Simulation summary

Q: What does RPBE+D4 give for C diffusion in bulk Cu (remark: the same calculation in r2SCAN missed its lab check)?
A: The activation energy for diffusion (including any defect formation energy) is 1.23 eV.

Task: estimate the RPBE result for migration of Cl atoms through the bulk iridium lattice (remark: the same calculation in r2SCAN missed its lab check).
Answer: activation energy for diffusion (including any defect formation energy) 2.98 eV

Q: What does RPBE give for Si diffusion along the coincidence interface of Mo(001) with TiN(001) (matched at 8:9 surface cells, rotated by 45°, TiN strained by -0.7% and -0.7%) (remark: the same calculation in r2SCAN missed its lab check; an idealized interface)?
A: The activation enthalpy of diffusion in the [010] direction, including any defect formation enthalpy is 3.17 eV, the activation enthalpy of diffusion in the [-100] direction, including any defect formation enthalpy is 3.17 eV, the activation energy difference relative to bulk diffusion, along the easiest direction is -0.62 eV and the activation energy in the easiest direction minus the bulk value, plus the segregation energy is -2.35 eV.

Task: estimate the DFT (PBEsol) result for Cu diffusion along the Σ5 (310)[001] symmetric tilt grain boundary in fcc Rh (remark: the same calculation in r2SCAN missed its lab check; may depend on the cell's width).
Answer: activation enthalpy of diffusion in the [001] direction, including any defect formation enthalpy 2.15 eV, activation enthalpy of diffusion in the [1-30] direction, including any defect formation enthalpy 1.53 eV, activation energy difference relative to bulk diffusion, along the easiest direction -2.25 eV and activation energy in the easiest direction minus the bulk value, plus the segregation energy -2.46 eV

Q: What does RPBE give for O grain-boundary diffusion in the (10-12)[1-210] symmetric tilt GB of HCP Ti (remark: the same calculation in r2SCAN missed its lab check; not relaxed in its magnetic state)?
A: The activation enthalpy of diffusion in the [1-210] direction, including any defect formation enthalpy is 1.27 eV, the activation enthalpy of diffusion in the [10-1-1] direction, including any defect formation enthalpy is 1.53 eV, the activation energy difference relative to bulk diffusion, along the easiest direction is -0.67 eV and the activation energy in the easiest direction minus the bulk value, plus the segregation energy is -0.75 eV.

Q: What does DFT (PBEsol) give for O transport along the symmetric Σ13 (431)[-111] tilt grain boundary in bcc W (remark: the same calculation in r2SCAN missed its lab check)?
A: The activation enthalpy of diffusion in the [-111] direction, including any defect formation enthalpy is 0.83 eV, the activation enthalpy of diffusion in the [2-57] direction, including any defect formation enthalpy is 1.74 eV, the activation energy difference relative to bulk diffusion, along the easiest direction is 0.63 eV and the activation energy in the easiest direction minus the bulk value, plus the segregation energy is -2.28 eV.

Q: What does r2SCAN meta-GGA give for Nb diffusion along the (10-11)[1-210] symmetric tilt grain boundary in hcp Ru (remark: this method missed its lab check)?
A: The activation enthalpy of diffusion in the [1-210] direction, including any defect formation enthalpy is 3.85 eV, the activation enthalpy of diffusion in the [10-1-2] direction, including any defect formation enthalpy is 4.57 eV, the activation energy difference relative to bulk diffusion, along the easiest direction is -1.20 eV and the activation energy in the easiest direction minus the bulk value, plus the segregation energy is -1.61 eV.

Task: estimate the DFT (PBEsol) result for Ni diffusion along the coincidence interface of Rh(111) with Ti-terminated TiN(111) (matched at 16:13 surface cells, rotated by 13.9°, TiN strained by -0.4% and -0.4%) (remark: the same calculation in r2SCAN missed its lab check; an idealized interface; metastable, as the host can rebuild around the defect).
Answer: activation enthalpy of diffusion in the [-101] direction, including any defect formation enthalpy 3.61 eV, activation enthalpy of diffusion in the [1-21] direction, including any defect formation enthalpy 3.61 eV, activation energy difference relative to bulk diffusion, along the easiest direction -0.16 eV and activation energy in the easiest direction minus the bulk value, plus the segregation energy -0.38 eV

Task: estimate the r2SCAN meta-GGA result for diffusion of Mn along the Rh(111)–α-Al2O3(0001) coincidence boundary, Al2O3 being Al-terminated (3:1 coincidence cell, rotation angle 30°, Al2O3 strained by -2.2% and -2.2%) (remark: this method missed its lab check; an idealized interface; the cell's two interfaces act on each other across the thin layer).
Answer: activation enthalpy of diffusion in the [-101] direction, including any defect formation enthalpy 2.64 eV, activation enthalpy of diffusion in the [1-21] direction, including any defect formation enthalpy 2.64 eV, activation energy difference relative to bulk diffusion, along the easiest direction -0.97 eV and activation energy in the easiest direction minus the bulk value, plus the segregation energy -1.22 eV

Task: estimate the r2SCAN meta-GGA result for O diffusion along the coincidence interface of Cu(111) with O-terminated α-quartz SiO2(0001) (4:1 coincidence cell, rotation angle 0°, SiO2 strained by 2.8% and 2.8%) (remark: this method missed its lab check; an idealized interface; may depend on the cell's width).
Answer: activation enthalpy of diffusion in the [1-21] direction, including any defect formation enthalpy 1.09 eV, activation energy difference relative to bulk diffusion, along the easiest direction 0.44 eV and activation energy in the easiest direction minus the bulk value, plus the segregation energy -0.75 eV

Task: estimate the RPBE result for palladium diffusion along the CSL heterointerface of Cu(111) and β-phase Si3N4(0001) (9:1 coincidence cell, rotation angle 0°, Si3N4 strained by -0.3% and -0.3%) (remark: the same calculation in r2SCAN missed its lab check; an idealized interface).
Answer: activation enthalpy of diffusion in the [-101] direction, including any defect formation enthalpy 1.65 eV and activation enthalpy of diffusion in the [1-21] direction, including any defect formation enthalpy 1.65 eV

Task: estimate the DFT (PBEsol) result for Mg diffusion along the Σ11 (113)[1-10] symmetric tilt grain boundary in fcc Al (remark: the same calculation in r2SCAN missed its lab check).
Answer: activation enthalpy of diffusion in the [1-10] direction, including any defect formation enthalpy 1.01 eV, activation enthalpy of diffusion in the [33-2] direction, including any defect formation enthalpy 1.41 eV, activation energy difference relative to bulk diffusion, along the easiest direction -0.32 eV and activation energy in the easiest direction minus the bulk value, plus the segregation energy -0.45 eV

Task: estimate the r2SCAN meta-GGA result for Si diffusion along the coincidence interface of Rh(111) with bcc Ta(110) (6:5 coincidence cell, rotation angle 19.5°, Ta strained by -0.4% and -2.4%) (remark: this method missed its lab check; an idealized interface; metastable, as the host can rebuild around the defect; may depend on the cell's width).
Answer: activation enthalpy of diffusion in the [-101] direction, including any defect formation enthalpy 2.08 eV, activation enthalpy of diffusion in the [1-21] direction, including any defect formation enthalpy 2.08 eV, activation energy difference relative to bulk diffusion, along the easiest direction -0.77 eV and activation energy in the easiest direction minus the bulk value, plus the segregation energy -0.84 eV

Q: What does r2SCAN meta-GGA give for H diffusion along the Σ17 (530)[001] symmetric tilt grain boundary in bcc Mo (remark: this method missed its lab check)?
A: The activation enthalpy of diffusion in the [001] direction, including any defect formation enthalpy is 0.30 eV, the activation enthalpy of diffusion in the [3-50] direction, including any defect formation enthalpy is 0.72 eV, the activation energy difference relative to bulk diffusion, along the easiest direction is 0.13 eV and the activation energy in the easiest direction minus the bulk value, plus the segregation energy is -0.66 eV.

Task: estimate the DFT (PBEsol) result for S hopping along the Cu/TiN coincidence interface (Cu(111) ∥ TiN(111), N-terminated) (4:3 coincidence cell, rotation angle 30°, TiN strained by -2.4% and -2.4%) (remark: the same calculation in r2SCAN missed its lab check; an idealized interface).
Answer: activation enthalpy of diffusion in the [-101] direction, including any defect formation enthalpy 0.95 eV, activation enthalpy of diffusion in the [1-21] direction, including any defect formation enthalpy 0.95 eV, activation energy difference relative to bulk diffusion, along the easiest direction -0.66 eV and activation energy in the easiest direction minus the bulk value, plus the segregation energy -0.68 eV

Q: What does DFT (PBEsol) give for in-plane Ge diffusion along the coincidence interface between Cu(111) and Si-terminated 3C-SiC(111) (13:9 coincidence cell, rotation angle 13.9°, SiC strained by -1.4% and -1.4%) (remark: the same calculation in r2SCAN missed its lab check; an idealized interface)?
A: The activation enthalpy of diffusion in the [-101] direction, including any defect formation enthalpy is 1.94 eV, the activation enthalpy of diffusion in the [1-21] direction, including any defect formation enthalpy is 1.94 eV, the activation energy difference relative to bulk diffusion, along the easiest direction is 0.06 eV and the activation energy in the easiest direction minus the bulk value, plus the segregation energy is -0.27 eV.

Q: What does r2SCAN meta-GGA give for Ag diffusion along the coincidence interface of Cu(111) with bcc Ta(110) (14:10 coincidence cell, rotation angle 10.2°, Ta strained by 3.1% and -2.7%) (remark: this method missed its lab check; an idealized interface)?
A: The activation enthalpy of diffusion in the [-101] direction, including any defect formation enthalpy is 1.53 eV, the activation enthalpy of diffusion in the [1-21] direction, including any defect formation enthalpy is 1.53 eV, the activation energy difference relative to bulk diffusion, along the easiest direction is -0.27 eV and the activation energy in the easiest direction minus the bulk value, plus the segregation energy is -0.44 eV.

Task: estimate the r2SCAN meta-GGA result for W self-diffusion along the coincidence interface of W(110) with Al-terminated α-Al2O3(0001) (11:4 coincidence cell, rotation angle 7.1°, Al2O3 strained by 3% and -3.4%) (remark: this method missed its lab check; an idealized interface; metastable, as the host can rebuild around the defect; the cell's two interfaces act on each other across the thin layer).
Answer: activation enthalpy of diffusion in the [-111] direction, including any defect formation enthalpy 2.71 eV, activation enthalpy of diffusion in the [1-12] direction, including any defect formation enthalpy 2.71 eV and activation energy difference relative to bulk diffusion, along the easiest direction -2.77 eV

Q: What does r2SCAN meta-GGA give for Cu self-diffusion along the coincidence interface of Cu(111) with O-terminated α-Al2O3(0001) (13:4 coincidence cell, rotation angle 13.9°, Al2O3 strained by -4.2% and -4.2%) (remark: this method missed its lab check; an idealized interface; may depend on the cell's width; not relaxed in its magnetic state)?
A: The activation enthalpy of diffusion in the [-101] direction, including any defect formation enthalpy is 1.14 eV, the activation enthalpy of diffusion in the [1-21] direction, including any defect formation enthalpy is 1.14 eV and the activation energy difference relative to bulk diffusion, along the easiest direction is -0.82 eV.

Task: estimate the r2SCAN meta-GGA result for carbon grain-boundary diffusion along the CSL Σ5 (310)[001] symmetric tilt boundary in face-centred cubic gold (remark: this method missed its lab check).
Answer: activation enthalpy of diffusion in the [001] direction, including any defect formation enthalpy 0.56 eV, activation enthalpy of diffusion in the [1-30] direction, including any defect formation enthalpy 0.64 eV, activation energy difference relative to bulk diffusion, along the easiest direction 0.04 eV and activation energy in the easiest direction minus the bulk value, plus the segregation energy -0.84 eV

Task: estimate the RPBE result for P diffusion along the coincidence interface of Ru(0001) with Ti-terminated TiN(111) (16:13 coincidence cell, rotation angle 13.9°, TiN strained by 0.3% and 0.3%) (remark: the same calculation in r2SCAN missed its lab check; an idealized interface).
Answer: activation enthalpy of diffusion in the [2-1-10] direction, including any defect formation enthalpy 3.36 eV, activation enthalpy of diffusion in the [01-10] direction, including any defect formation enthalpy 3.36 eV, activation energy difference relative to bulk diffusion, along the easiest direction 0.00 eV and activation energy in the easiest direction minus the bulk value, plus the segregation energy -1.30 eV

Q: What does r2SCAN+rVV10 give for C diffusion along the coincidence interface of Cu(111) with two sheets of graphene (12:13 coincidence cell, 16.1° rotation, graphene strained -1.5% and -1.5%) (remark: the same calculation in r2SCAN missed its lab check; an idealized interface)?
A: The activation enthalpy of diffusion in the [-101] direction, including any defect formation enthalpy is 0.36 eV, the activation enthalpy of diffusion in the [1-21] direction, including any defect formation enthalpy is 0.36 eV, the activation energy difference relative to bulk diffusion, along the easiest direction is -0.82 eV and the activation energy in the easiest direction minus the bulk value, plus the segregation energy is -1.07 eV.

Q: What does DFT (PBEsol) give for Nb hopping along the Ir/TiN coincidence interface (Ir(111) ∥ TiN(111), Ti-terminated) (16:13 coincidence cell, rotation angle 13.9°, TiN strained by 0.8% and 0.8%) (remark: the same calculation in r2SCAN missed its lab check; an idealized interface; metastable, as the host can rebuild around the defect)?
A: The activation enthalpy of diffusion in the [-101] direction, including any defect formation enthalpy is 4.19 eV, the activation enthalpy of diffusion in the [1-21] direction, including any defect formation enthalpy is 4.19 eV, the activation energy difference relative to bulk diffusion, along the easiest direction is -0.53 eV and the activation energy in the easiest direction minus the bulk value, plus the segregation energy is -0.39 eV.